transition-state theory on r2SCAN+rVV10 predicts that TiBr4 adsorbed on a full inhibitor layer of butanethiol (bound by BuSH → C4H9S* + ½ H2; 5.6 per nm²) on pristine TiN(100) (1.78 nm² slab cell, gas phase at 10 Pa) (remark: not checked against measurements; the reference layer relaxed to a lower form; with estimated vibrations) has a log10 of the equilibrium fractional coverage by the intact molecule, ignoring reactions (400 °C) of -10.8.
rev-vdW-DF2//r2SCAN+rVV10 predicts that MoCl5 adsorbed on a full inhibitor layer of (dimethylamino)trimethylsilane (bound by SiMe3(NMe2) + H* → SiC3H9* + C2H7N; 2.5 per nm²), less one molecule per cell, on α-cristobalite SiO₂(101) with 4.9 Q³ silanols per nm² (surface cell area 1.63 nm²) (remark: not checked against measurements) has a molecular adsorption energy (negative if bound) of -0.69 eV.